DFT results

Task: estimate the PBEsol ΔSCF on r2SCAN geometries result for Mg on Hf's site next to Ta on Hf's site in HfZrO4 (Pc) (polar orthorhombic phase, Hf and Zr in alternate (001) planes, charge -1, atom: Mg with 7 O at 2.05 to 2.49 Å, part of the defect) (remark: such values missed their lab check, which had only other elements; the frozen core may make Mg's shifts 10 to 20% too large).
Answer: Mg 2p core-level shift with respect to Mg_Hf in the -2 charge state 0.22 eV

Task: estimate the PBEsol ΔSCF on r2SCAN geometries result for a Mg–Ga defect pair (Mg_Ga–Ga_As) in zinc-blende gallium monoarsenide (charge +3, atom: Mg with 3 As at 2.74 Å and 6 Ga at 2.77 to 3.26 Å, part of the defect) (remark: such values missed their lab check, which had only other elements; one k-point can split like atoms by about 0.3 eV; the frozen core may make Mg's shifts 10 to 20% too large; less sure, as charge may have moved towards the hole).
Answer: Mg 2p core-level shift with respect to Mg_Ga in the -1 charge state 2.02 eV

Q: What does r2SCAN ΔSCF give for a Ta–Mg defect pair (Ta_Hf–Mg_Hf) in monoclinic hafnium(IV) oxide (charge -1, atom: Mg with 7 O at 2.04 to 2.47 Å, part of the defect) (remark: such values missed their lab check, which had only other elements; the frozen core may make Mg's shifts 10 to 20% too large)?
A: The Mg 2p core-level shift with respect to Mg_Hf in the -2 charge state is 0.33 eV, the initial-state contribution to the Mg 2p core-level shift relative to substitutional Mg on the Hf site in charge state -2 is 0.33 eV and the final-state contribution to the Mg 2p core-level shift relative to Mg on the Hf site in charge state -2 is 0.00 eV.

Task: estimate the PBEsol ΔSCF on r2SCAN geometries result for a H–Mg defect pair (H_i–Mg_Al) in rhombohedral lanthanum aluminium oxide (No. 167) (charge -2, atom: Mg with 6 O at 1.99 to 2.06 Å and 1 H at 2.09 Å, part of the defect) (remark: such values missed their lab check, which had only other elements; the frozen core may make Mg's shifts 10 to 20% too large).
Answer: Mg 2p core-level shift with respect to Mg_Al in the -1 charge state 0.06 eV

Q: What does r2SCAN ΔSCF give for a Pb atom occupying a Mg lattice site in magnesium monoxide (No. 225) (charge 0, atom: Mg with 6 O at 1.95 to 2.13 Å, 4.3 Å from the defect) (remark: such values missed their lab check, which had only other elements; the frozen core may make Mg's shifts 10 to 20% too large)?
A: The change in magnesium 2p binding energy from its perfect-crystal value is -0.37 eV, the initial-state Mg 2p binding-energy shift with respect to the pristine crystal is -0.29 eV and the final-state relaxation contribution to the Mg 2p BE shift from the perfect-lattice value is -0.08 eV.